DFT results

orthorhombic AgGaSe₂ (Aem2, No. 39) was studied in PBEsol, where its energy relative to the I-42d order equals 40.46 meV/atom.
Within MS1, tetragonal LiAlO₂ (I-42d, No. 122) (atomic ordering with I-4 symmetry) (remark: doubtful: it includes the strain energy of another functional's geometry) is found to have an energy relative to the I-42d order of 0.001 meV/atom.
orthorhombic ordered Mg₀.₅Hg₀.₅Te (Amm2, No. 38) was studied in optB86b-vdW (remark: doubtful: it includes the strain energy of another functional's geometry), where its energy relative to the I-42d order equals -2.529 meV/atom.
orthorhombic ordered Mg₀.₅Zn₀.₅Se (Aem2, No. 39) was studied in HSE06, where its energy relative to the I-42d order equals -0.045 meV/atom.